Computed values

Crystal; Space group; Functional; Remark; Alloy formation enthalpy from the P4/mmm parent compounds Y2PCl3 and Y2PBr3 [meV per atom]
Y2PBr2Cl; P4/mmm; PBE; doubtful: it includes the strain energy of another functional's geometry; -16.44